Crystal, Case, Method, Remark, Standard-state reduction potential referenced to SHE [V]
aqueous half-reaction [CrO2(OH)2] + 2 H2O + 3 H⁺ + 3 e⁻ ⇌ [Cr(OH)3(H2O)3], -, PBE0-D3(BJ)/SMD//B3LYP-D4 with no outer waters, the same calculation in ωB97M-V/SMD missed its lab check; the method's mean absolute error on like measurements is 0.38 V, 1.15
aqueous half-reaction [Fe(H3SiO4)(H2O)5]²⁺ + e⁻ ⇌ [Fe(H3SiO4)(H2O)5]⁺, "ligand, in any protonation state: silicate", ωB97M-V/C-PCM//B3LYP-D4 with no outer waters and a literature proton hydration energy, the same calculation in ωB97M-V/SMD missed its lab check, 1.48
aqueous half-reaction [Ni(OH)(H2O)5]²⁺ + e⁻ ⇌ [Ni(OH)(H2O)5]⁺, -, PBE0-D3(BJ)/SMD//B3LYP-D4 with 12 explicit outer waters, "the method's mean absolute error on like measurements is 0.19 V; a ligand is largely a radical, so the oxidation state is only formal", 2.25
electrode reaction [Ru(OH)3(H2O)3]⁺ + e⁻ = [Ru(OH)3(H2O)3] in aqueous solution, -, r2SCAN-D4/SMD//B3LYP-D4 with 12 explicit outer waters, the method's mean absolute error on like measurements is 0.30 V, 0.06
reduction half-reaction [Fe(OH)2(H2O)4]⁺ + H⁺ + e⁻ ⇌ [Fe(OH)(H2O)5]⁺ in aqueous solution, -, LC-ωPBE-D3(BJ)/SMD//B3LYP-D4 with no outer waters, the same calculation in ωB97M-V/SMD missed its lab check; the method's mean absolute error on like measurements is 0.44 V, 1.14
aqueous half-reaction [Sn(C2O4)(OH)4]²⁻ + 2 H⁺ + 2 e⁻ ⇌ [Sn(C2O4)(OH)2]²⁻ + 2 H2O, "ligand, in any protonation state: oxalate", r2SCAN-D4/SMD//B3LYP-D4 with 12 explicit outer waters, the method's mean absolute error on like measurements is 0.30 V, -0.09
the aqueous half-reaction [Au(OH)3(H2O)] + 2 H⁺ + 2 e⁻ ⇌ [Au(OH)(H2O)] + 2 H2O, -, PBE0-D3(BJ)/SMD//B3LYP-D4 with 12 explicit outer waters, the method's mean absolute error on like measurements is 0.19 V, 1.22
aqueous half-reaction [Cu(C6H4NO2)(H2O)4]⁺ + e⁻ ⇌ [Cu(C6H4NO2)(H2O)] + 3 H2O, "ligand, in any protonation state: picolinate", r2SCAN-D4/SMD//B3LYP-D4 with 12 explicit outer waters, the method's mean absolute error on like measurements is 0.30 V, -0.08